Cd4HgZnS6 (Cm), at 1 GPa
functional: DFT-PBE
maximum first-shell Hg–neighbour separation r_max: 2.569 Å
ΔV/V0: -1.728 %

MgHg3S3Se (Pm), +2% biaxial strain in the (001) plane
functional: DFT-PBE
maximum first-shell Hg–neighbour separation r_max: 2.696 Å
out-of-plane strain normal to (001): -2.126 %

GeHgLi₂O₄ (No. 20), -1.5% uniaxial deformation along [010]
functional: DFT-PBEsol
maximum first-shell Hg–neighbour separation r_max: 2.294 Å
mean strain normal to the load axis: 0.536 %

ordered Hg₀.₅Zn₀.₅S (No. 8), +1.5% uniaxial deformation along [010]
functional: DFT-r2SCAN
maximum first-shell Hg–neighbour separation r_max: 2.563 Å
mean strain normal to the load axis: -0.500 %